cubic IrSiTa (F-43m)
functional: BLYP
effective mass of electrons: 0.26 m_0